Compound & Space group & System & Method & Remark & Result & measured \\
\hline
Ga$_3$Al$_2$P$_4$As & R3m & - & SevenNet-0 (machine-learned potential) & - & lowest optical phonon at the zone centre (negative if imaginary) 47.23 cm⁻¹ & - \\
Mg2Hg2Zn3CuS8 & Pm & - & PET-OMAD-S (machine-learned potential) & - & lowest optical phonon at the zone centre (negative if imaginary) 21.53 cm⁻¹ & - \\
Ba$_5$Bi$_2$OSe & P4/mmm & - & SevenNet-0+D3(BJ) (machine-learned potential) & - & lowest optical phonon at the zone centre (negative if imaginary) -129.6 cm⁻¹ & - \\
Ti$_2$GaAl$_3$ & R$\bar{3}$m & - & HSE06 & - & lowest optical phonon at the zone centre (negative if imaginary) 78.72 cm⁻¹ & - \\
K$_4$Cu$_2$AsSb & Amm2 & - & PBEsol & - & lowest optical phonon at the zone centre (negative if imaginary) 58.89 cm⁻¹ & - \\
SnF$_4$ (stannic fluoride) & C2/c & 2 GPa & rVV10 & - & lowest optical phonon at the zone centre (negative if imaginary) 109.3 cm⁻¹ & - \\
LaCdGa & P63/mmc & - & PET-OMat-S (machine-learned potential) & - & lowest optical phonon at the zone centre (negative if imaginary) -97.74 cm⁻¹ & - \\
Ba2Si3O8 & P21 & -0.75% biaxial strain in the (001) plane & r²SCAN & - & lowest optical phonon at the zone centre (negative if imaginary) 55.25 cm⁻¹; mean electronic relative permittivity 2.697; long-wavelength refractive index (mean over directions) 1.642 & unstrained Ba2Si3O8 (P21/c): refractive index = 1.625 (at 589 nm, middle principal value) \\
CClN & Pmmn & at 3 GPa & rVV10 & - & lowest optical phonon at the zone centre (negative if imaginary) 97.38 cm⁻¹ & - \\
ScGaN2 & R-3m & - & PBEsol & - & lowest optical phonon at the zone centre (negative if imaginary) 134.9 cm⁻¹ & - \\
LuZnGe & P6$_3$/mmc & - & HSE06 & doubtful: it relaxed to a cell whose proportions differ from the given one's by over 8% & lowest optical phonon at the zone centre (negative if imaginary) 54.23 cm⁻¹ & - \\
VNbFe$_4$ & F$\bar{4}$3m & - & SevenNet-0 (machine-learned potential) & - & lowest optical phonon at the zone centre (negative if imaginary) 115.0 cm⁻¹ & - \\
IrPd$_3$ & Pm$\bar{3}$m & - & SOGGA & - & lowest optical phonon at the zone centre (negative if imaginary) 146.7 cm⁻¹ & - \\
CeIrAl$_4$Ga$_2$ & P4/mmm & - & r²SCAN & - & lowest optical phonon at the zone centre (negative if imaginary) 74.22 cm⁻¹ & - \\
MgTaRh$_2$ & P4/mmm & - & PBEsol & - & lowest optical phonon at the zone centre (negative if imaginary) 110.9 cm⁻¹; reflectance at 589 nm 51.77 %; refractive index at 589 nm 3.182; extinction coefficient at 589 nm 2.983; refractive index at 193 nm 1.342; extinction coefficient at 193 nm 2.496 & - \\
TaRuSi & Pnma & - & PET-OMat-S (machine-learned potential) & - & lowest optical phonon at the zone centre (negative if imaginary) 84.75 cm⁻¹ & - \\
CH$_4$ (methane) & I$\bar{4}$3m & - & vdW-DF & - & lowest optical phonon at the zone centre (negative if imaginary) 165.2 cm⁻¹ & - \\
HfRh$_2$P$_2$ & P$\bar{3}$m1 & - & PET-OMat-S (machine-learned potential) & - & lowest optical phonon at the zone centre (negative if imaginary) 113.9 cm⁻¹ & - \\
Hf2TaWC4 & C2/m & - & SevenNet-0 (machine-learned potential) & - & lowest optical phonon at the zone centre (negative if imaginary) 67.98 cm⁻¹ & - \\
Ni5Ag3 & Cmmm & - & SevenNet-0 (machine-learned potential) & - & lowest optical phonon at the zone centre (negative if imaginary) 50.11 cm⁻¹ & - \\
Ta$_2$Nb$_3$ & I4/mmm & - & PBEsol & - & lowest optical phonon at the zone centre (negative if imaginary) 59.37 cm⁻¹ & - \\
ScCsSe$_2$O$_8$ & P$\bar{3}$m1 & - & PBEsol & - & lowest optical phonon at the zone centre (negative if imaginary) -92.29 cm⁻¹; onset of strong absorption (10 per μm) 4.448 eV; reflectance at 589 nm 8.544 %; refractive index at 589 nm 1.826; extinction coefficient at 589 nm 0.000; refractive index at 193 nm 1.839 & - \\
CoPd7B4 & Amm2 & - & PET-OMat-S (machine-learned potential) & - & lowest optical phonon at the zone centre (negative if imaginary) -87.06 cm⁻¹ & - \\
Ba$_2$SrGaO & P4/mmm & - & HSE06 & - & lowest optical phonon at the zone centre (negative if imaginary) 48.50 cm⁻¹ & - \\
Ba$_2$Bi$_2$O$_7$ & Imma & - & MACE-MPA-0 (machine-learned potential) & - & lowest optical phonon at the zone centre (negative if imaginary) 32.53 cm⁻¹ & - \\
As$_2$Sb$_2$Se$_3$Te$_3$ & Imm2 & - & PET-OMat-S (machine-learned potential) & - & lowest optical phonon at the zone centre (negative if imaginary) -77.08 cm⁻¹ & - \\
Bi$_2$SbTe$_3$ & P$\bar{3}$m1 & - & PET-OMat-S+D3(BJ) (machine-learned potential) & - & lowest optical phonon at the zone centre (negative if imaginary) 18.56 cm⁻¹ & - \\
Sr$_2$Pb$_3$O$_8$ & C2/m & - & MACE-MPA-0 (machine-learned potential) & - & lowest optical phonon at the zone centre (negative if imaginary) 67.90 cm⁻¹ & - \\
LiTiPt$_2$ & P4/mmm & - & MACE-MPA-0 (machine-learned potential) & - & lowest optical phonon at the zone centre (negative if imaginary) 91.87 cm⁻¹ & - \\
Ba$_3$SrNi$_2$As$_2$O$_{12}$ & P$\bar{4}$m2 & - & CHGNet 0.3.0 (machine-learned potential) & - & lowest optical phonon at the zone centre (negative if imaginary) 52.73 cm⁻¹ & - \\
NbRu$_5$Ge$_4$ & P4/mmm & - & PBEsol & - & lowest optical phonon at the zone centre (negative if imaginary) 49.42 cm⁻¹ & - \\
TaPt$_3$ & Pm$\bar{3}$m & - & PET-OMat-S (machine-learned potential) & - & lowest optical phonon at the zone centre (negative if imaginary) 94.44 cm⁻¹ & - \\